DFT results

At the LAK on r²SCAN geometries level, an O atom (bonded to 1 Ga and 3 Zn; to 1 Ga and 2 Zn without the defect; 2.84 Å from the defect) at interstitial H (charge -1; as a hydroxyl; nearest metals Ga at 2.6 Å, Zn at 2.6 Å, Ga at 2.7 Å, Zn at 2.7 Å and In at 3.0 Å) in amorphous phase of InGaZnO₄ (270 K/ps quench) (remark: such values missed their lab check; a learned potential made the glass; it may ionize in a larger cell; metals trap two of the electrons, and in HSE06 such forms are almost never as stable as charge +1; includes a lasting rearrangement of the glass) shows a ¹⁷O QCC (C_Q) of -1.81 MHz.